Computed values

formula, system, method, remark, "local moment on the Re atom (charge -1, in its PAW sphere) [μB]"
CuAu-ordered Ga₀.₅Al₀.₅As, "substitutional Re on the Al site (ReAl), an ordered alloy", r2SCAN, the spin is unsure, 0.48